Simulation summary

BaCaPt in P4/nmm, (100) surface, 11.8 Å film / r2SCAN+SOC / DOS near EF (about ±0.2 eV) 0.525 states/eV per atom
ordered In0.5Ga0.5As0.25Sb0.75 in No. 156 / GGA-PBEsol / C44 19.79 GPa / ν (Hill average) 0.291 / HV (empirical estimate) 3.495 GPa / speed of sound (longitudinal, polycrystalline) 3.748 km s⁻¹ / polycrystalline transverse sound velocity 2.035 km s⁻¹ / Debye temperature from elastic constants 217.4 K
Mg2ZnV2O8 in C2/m / PET-OMAD-S+D3(BJ) (machine-learned potential) / Hill-averaged shear modulus GH 68.75 GPa / Young's modulus (Voigt–Reuss–Hill average) 175.1 GPa / frequency of the highest optical mode at Γ in the computed cell 860.6 cm-1 / alloy formation enthalpy from the R-3m parent compounds Mg3V2O8 and Zn3V2O8 -2.152 meV/atom / ν (Hill average) 0.274 / speed of sound (longitudinal, polycrystalline) 7.338 km s⁻¹
YSc2AlN4 in R-3m, neutral Al-on-Y antisite, 32-atom cell / HSE06 / calculated width of the largest electronic gap close to EF 1.389 eV / calculated energy gap between occupied and unoccupied states 1.389 eV